Computed values

Crystal; Symmetry; System; lab value; Method; Remark; Result
zinc indium sulfide (ZnIn2S4); -; 2D form, uniaxial ε = -3% along the shortest lattice translation; -; GGA-PBE; doubtful; electron work function 6.7 eV
GeHf2N4; I-42d; -; -; PET-MAD-S 1.6 (machine-learned potential); -; bulk modulus B 180 GPa
SmCrSb3; Pbcm; -; -; GGA-PBE; -; "lattice parameter a 12.96 Å; lattice parameter b 6.223 Å; unit-cell edge length c 6.115 Å"
RuNbTiHfN4; P2/m; -; -; GGA-PBEsol; -; volume 10 A^3/atom
lithium zinc antimonide (LiZnSb); P63mc; [010] axis strained uniaxially by -1.2%; -; HSE06@PBE; -; calculated VBM–CBM gap 0.9 eV
Al3B5N8; Cm; [100] axis strained uniaxially by +1%; -; r²SCAN; -; "strain energy 1.091 meV atom⁻¹; uniaxial stress (tension positive) 5.042 GPa"
cesium mercury sulfide (Cs2HgS); Fm-3m; -; -; vdW-DF-C09; -; bulk modulus B 26 GPa
indium gallium arsenide (In2GaAs3); Cm; -; -; GGA-PBE; -; formation energy from the elements -0.3 eV/atom
GaInO3 II; -; (0001) biaxial strain, ε = -1%; -; PET-OMAD-S (machine-learned potential); -; "strain energy 2.295 meV atom⁻¹; mean in-plane normal stress in the tension-positive convention -3.243 GPa"
HfZrS4; P21/c; -; -; PET-OMAD-S (machine-learned potential); -; formation energy from the elements -1.5 eV/atom
HgCdTe2; P-4m2; -; -; GGA-PBE; -; formation energy from the elements -0.3 eV/atom
tin antimonide (Sn3Sb4); P63/m; -; -; PET-MAD-S 1.6 (machine-learned potential); -; volume 39 A^3/atom
Ga4InBN6; P3m1; -; -; GGA-PBEsol; -; "lattice parameter a 3.146 Å; unit-cell edge length c 15.55 Å; ρ 6.088 g/cc; average nearest-neighbor distance ⟨dNN⟩ 1.859 Å"
potassium lithium bismuth chloride (K2LiBiCl6); P4/mmm; -; -; PET-OMat-S (machine-learned potential); -; "C11 58.42 GPa; C12 9.22 GPa; C13 8.17 GPa; C33 18.78 GPa; C44 -1.66 GPa"
strontium calcium titanium oxide (SrCaTi2O6); Cmcm; -; -; GGA-PBE; -; calculated Eg^dir 2.051 eV
27R-SiC; -; [1-100] axis strained uniaxially by -1%; unstrained SiC (phase not stated): electron mass 0.6 m_e (mean value); GGA-PBEsol; -; electron band mass 0.39 m_e
ordered Zr0.25Ti0.75Se2; C222; -; -; GFN1-xTB (tight binding); -; near-Fermi-level density of states (DOS, window half-width ≈ 0.4 eV) 0.961 states/eV per atom
scandium aluminum nitride (ScAl5N6); R3; (11-20) biaxial strain, ε = +2%; -; DFT-LDA; -; strain along the (11-20) plane normal -1.611 %
V2PBr; Amm2; P = 10 GPa; -; DFT-LDA; -; "near-Fermi-level density of states (DOS, window half-width ≈ 0.4 eV) 1.050 states/eV per atom; largest single-site spin moment (m_max) 0.000 μ_B"
scandium indium gallium oxide (ScInGa2O6); R3; (0001) biaxial strain, ε = -1.5%; -; GGA-PBEsol; -; strain along the (0001) plane normal 1.354 %
nitratine (NaNO3); -; -; a = 5.07, c = 16.829 Å (soda niter (calcite type), 298 K, X-ray diffraction), density 2.29 g/cm³ (soda niter, from specific gravity); GGA-PBEsol; -; "lattice parameter a 5.113 Å; unit-cell edge length c 16.44 Å; ρ 2.275 g/cc; average nearest-neighbor distance ⟨dNN⟩ 1.488 Å"
chromium molybdenum boride (CrMoB4); P-6m2; -; -; PET-OMat-S (machine-learned potential); -; C44 216.6 GPa
Ge7Se6Te; C2/m; -; -; GGA-PBEsol; -; volume 22 A^3/atom
thallium gallium selenide (TlGaSe2); I222; -; TlGaSe2 (monoclinic, C2/c): band gap 1.95 eV (indirect); HSE06@PBE; -; calculated VBM–CBM gap 0.8 eV